Simulation summary

HSE06 predicts that SrPt2As2 [Pbcn, orthorhombic] has a net magnetic moment μ of 0.00 μ_B/atom.

r2SCAN predicts that ordered CdSe0.75S0.25 [P-43m, cubic] has a net magnetic moment μ of 0.00 μ_B/atom.

r2SCAN gives LaMgZnNbN4 [Cc, monoclinic] a net magnetic moment μ of 0.00 μ_B/atom.

r2SCAN gives YNi2Cu2Zn [Cmmm, orthorhombic] a net magnetic moment μ of 0.00 μ_B/atom.

PBEsol predicts that YBiCl6 [R3, rhombohedral] has a net magnetic moment μ of 0.00 μ_B/atom.

r2SCAN gives Mg2HgTe3 [I-4m2, tetragonal] a net magnetic moment μ of 0.00 μ_B/atom.

r2SCAN predicts that Li2O2 (lithium peroxide) [P-62m, hexagonal] has a net magnetic moment μ of 0.00 μ_B/atom.

r2SCAN gives Ga2AlN3 [Imm2] a net magnetic moment μ of 0.00 μ_B/atom.

HSE06+D3 predicts that Cs3LiZnGaSb3 [P-6] has a net magnetic moment μ of 0.00 μ_B/atom.

r2SCAN gives ScTi2B2N2 [P-3m1, trigonal] a net magnetic moment μ of 0.00 μ_B/atom.

r2SCAN predicts that Na2CS3 [C2/c] has a net magnetic moment μ of 0.00 μ_B/atom.

r2SCAN gives YMo2SbO9 [C2/c, monoclinic] a net magnetic moment μ of 0.00 μ_B/atom.

LDA predicts that U8VMo2Tc [Pmmm] has a net magnetic moment μ of 0.00 μ_B/atom.

r2SCAN+rVV10 predicts that Mn2Sb2S5 [C2/m, monoclinic] has a net magnetic moment μ of 0.00 μ_B/atom.

HSEsol gives MgAgP [F-43m, cubic] a net magnetic moment μ of 0.00 μ_B/atom.

r2SCAN gives LuSc5Au6Sb8 [I-4, tetragonal] a net magnetic moment μ of 0.00 μ_B/atom.

r2SCAN+U gives ordered Zr0.5Ti0.5O2 [I4_1/amd, tetragonal] a net magnetic moment μ of 0.00 μ_B/atom.

r2SCAN+rVV10 gives AlNOF4 [P21] a net magnetic moment μ of 0.00 μ_B/atom.

r2SCAN gives LiNi6RhH10 [Cmmm, orthorhombic] (remark: the magnetic order is undecided) a net magnetic moment μ of 0.04 μ_B/atom.

r2SCAN predicts that TiFe4Co4ZnGa2 [I-4m2, tetragonal] has a net magnetic moment μ of 1.18 μ_B/atom.

r2SCAN gives Sc3Mg10N2 [R-3m, rhombohedral] a net magnetic moment μ of 0.00 μ_B/atom.

HSE06 gives Ru3ZnSi4 [P-4n2] a net magnetic moment μ of 0.00 μ_B/atom.

r2SCANh predicts that LaTaO4 [Pbca] has a net magnetic moment μ of 0.00 μ_B/atom.

r2SCAN gives NbTeS4 [P2_1/c, monoclinic] a net magnetic moment μ of 0.00 μ_B/atom.

HSE06 gives Ir2GeSiP2 [Pm] a net magnetic moment μ of 0.00 μ_B/atom.

LDA gives Sr2BeAl [R3m] a net magnetic moment μ of 0.00 μ_B/atom.

r2SCAN gives NiPd4In5 [P4/mmm, tetragonal] a net magnetic moment μ of 0.00 μ_B/atom.

r2SCAN gives La2ZnGaN2 [P4mm, tetragonal] a net magnetic moment μ of 0.00 μ_B/atom.

r2SCAN predicts that Co2MoTe6 [P-31m, trigonal] has a net magnetic moment μ of 0.00 μ_B/atom.

r2SCAN gives MgGa6Al5Nb3O24 [Cm, monoclinic] a net magnetic moment μ of 0.00 μ_B/atom.

r2SCAN predicts that PON (phosphorus oxynitride) [Ima2, orthorhombic] has a net magnetic moment μ of 0.00 μ_B/atom.

r2SCAN gives BaAl2O4 [P1] a net magnetic moment μ of 0.00 μ_B/atom.